According to rev-vdW-DF2, Ru(Me-amd)2(CO) adsorbed on Ru(10-15) (Me-amd: N,N'-dimethylacetamidinate) (remark: some starts fell apart, so it may be short-lived) has a q_Bader(ads) of -0.81 e, a Δφ on adsorption at 1.69 nm² per adsorbate of -1.10 eV and a highest harmonic vibrational frequency of the adsorbate of 3061 cm-1.